Ni6SiSb in P4/mmm was studied in r2SCAN, where its ρ(300 K) equals 22.5 micro-ohm cm.
HgZn3Se4 in P-43m was studied in HSE06, where its calculated band gap E<sub>g</sub> equals 1.61 eV.
Within r2SCAN, Be<sub>2</sub>Pt<sub>3</sub>Dy in P6/mmm, No. 191 is found to have an average volume per atom of 14.8 Å³/atom.
Within r2SCAN, InPdY<sub>2</sub> in Fm-3m, No. 225 is found to have a total magnetic moment per atom of 0.00 μB per atom.